At the r²SCAN with HSE06 band edges level, O substituting for F in PdF4 (space group No. 43) (Wyckoff site 16b, x = 0.11, y = 0.09, z = 0.26, at equilibrium with the host's decomposition phases) shows a defect formation energy at mid-gap of 2.29 eV.